Calculated properties

Formula; System; Functional; Remark; Log10 of the rate constant of crossing the barrier in s⁻¹ (from the adsorbed state, 1100 °C); Log10 of the rate constant of crossing the barrier in s⁻¹ (from the adsorbed state, 1350 °C); Log10 of the rate constant of crossing the barrier in s⁻¹ (from the adsorbed state, 1600 °C)
otherwise uncovered (10-10) surface of AlN; "reaction Ga(C2H5)3(g) + NH2* → NH(Ga(C2H5)2)* + C2H6(g) (exchange with a surface group; the two bonds swap partners) at a surface Al atom, H on an adjacent N, 1.23 nm² surface cell"; transition-state theory on RPBE//r2SCAN+rVV10; "not checked against measurements; crowded by its periodic images"; 7.4; 8.3; 9.0